First-principles data

Within r2SCAN meta-GGA, an In atom (bonded to 5 O; 2.86 Å from the defect) at an O vacancy (charge +2; the missing O was bonded to 2 In and 1 Zn; nearest metals Zn at 2.3 Å, In at 2.5 Å, In at 2.9 Å, Zn at 3.2 Å and In at 3.2 Å) in amorphous In-Zn oxide (In:Zn = 5:1) (remark: such values missed their lab check, which had only other elements; a learned potential made the glass) is found to have a quadrupole coupling C_Q of ¹¹⁵In of 344 MHz and a field-gradient asymmetry η of 0.53.
Within LAK on r2SCAN geometries, an In atom (with a share of the trapped electrons; neighbours O at 2.14, 2.15 and 2.20 Å; nearest metal Zn at 2.58 Å; 1.81 Å from the defect) at an O vacancy (charge 0; the missing O was bonded to 2 In and 2 Zn; nearest metals In at 1.8 Å, Zn at 1.8 Å, Zn at 2.5 Å, In at 2.7 Å and Zn at 3.1 Å) in amorphous oxide of In and Zn in the atomic ratio 1:2 (remark: such values missed their lab check, which had only other elements; a learned potential made the glass) is found to have a quadrupole coupling C_Q of ¹¹⁵In of 410 MHz and a field-gradient asymmetry η of 0.50.
Within r2SCAN meta-GGA, an In atom (bonded to 5 O and 1 H; to 6 O without the defect; 2.25 Å from the defect) at an O vacancy holding one H (charge +1; as H on metal; the missing O was bonded to 2 In and 2 Ga; nearest metals Ga at 1.9 Å, In at 2.1 Å, In at 2.3 Å, Ga at 2.5 Å and Ga at 3.7 Å) in amorphous oxide of In and Ga in the atomic ratio 1:2 (remark: such values missed their lab check, which had only other elements; a learned potential made the glass; the structure isn't a minimum in HSE06) is found to have a quadrupole coupling C_Q of ¹¹⁵In of -221 MHz and a field-gradient asymmetry η of 0.69.
An In atom (bonded to 6 O at 2.09 to 2.55 Å) in amorphous In-Zn oxide (In:Zn = 2:1) (defect-free, quenched sample 7) was studied in r2SCAN with semicore states (remark: such values missed their lab check, which had only other elements; a learned potential made the glass; the sign means little, as η is near 1), where its quadrupole coupling C_Q of ¹¹⁵In equals -169 MHz.
Within r2SCAN meta-GGA, an In atom (bonded to 5 O; to 4 O without the defect; 2.89 Å from the defect) at interstitial H (charge -1; as a hydroxyl; nearest metals In at 2.4 Å, In at 2.6 Å, In at 2.6 Å, In at 2.9 Å and In at 2.9 Å) in am-In2O3 (remark: such values missed their lab check, which had only other elements; a learned potential made the glass; it may ionize in a larger cell; metals trap two of the electrons, and in HSE06 such forms are almost never as stable as charge +1; includes a lasting rearrangement of the glass) is found to have a quadrupole coupling C_Q of ¹¹⁵In of -228 MHz and a field-gradient asymmetry η of 0.55.
An In atom (bonded to 5 O; 2.55 Å from the defect) (the lower in coupling of 2 such) at interstitial H (charge +1; as a hydroxyl; nearest metals In at 2.5 Å, In at 2.6 Å, In at 2.6 Å, In at 2.7 Å and In at 3.2 Å) in amorphous In-Ga-Zn oxide (In:Ga:Zn = 10:1:1) was studied in LAK on r2SCAN geometries (remark: such values missed their lab check, which had only other elements; a learned potential made the glass), where its quadrupole coupling C_Q of ¹¹⁵In equals -277 MHz.
Within HSE06 on r2SCAN geometries, an In atom (bonded to 5 O; to 6 O without the defect; 3.31 Å from the defect) at an O vacancy holding two H (charge +2; as one H on metal and a hydroxyl; the missing O was bonded to 4 In; nearest metals In at 2.1 Å, In at 2.5 Å, In at 2.6 Å, In at 3.1 Å and In at 3.7 Å) in amorphous In-Ga-Zn-O (In:Ga:Zn = 3:1:1) (remark: such values missed their lab check, which had only other elements; a learned potential made the glass) is found to have a quadrupole coupling C_Q of ¹¹⁵In of 222 MHz.
Within r2SCAN with semicore states, an In atom (bonded to 5 O at 2.08 to 2.16 Å) in amorphous oxide of In and Ga in the atomic ratio 2:1 (pristine structure from quench run 5) (remark: such values missed their lab check, which had only other elements; a learned potential made the glass) is found to have a quadrupole coupling C_Q of ¹¹⁵In of -75 MHz.